DFT results

[PET-OMat-S+D3(BJ) (machine-learned potential)] trigonal RhTeBr (space group P3m1): Hill-averaged shear modulus GH = 16.48 GPa, Young's modulus (Voigt–Reuss–Hill average) = 43.05 GPa, C11 = 86.76 GPa, C12 = 36.72 GPa, C13 = 21.06 GPa, C33 = 38.00 GPa
[HSE06] double perovskite IrZnLa2O6(010) slab, 8.6 Å thick: electron affinity (EA) = 3.76 eV
[PBEsol] monoclinic BaSi2TeO8 (space group C2/m), substitutional Al on the Si site (Al_Si), 1/6 substitution: M_tot per cell = 1 μB, largest single-site spin moment (m_max) = 0.552 μB
[HSEsol] ScPdAuAg (space group I-4m2), neutral Ag vacancy, 32-atom cell: DOS near EF (about ±0.4 eV) = 0.355 states/eV per atom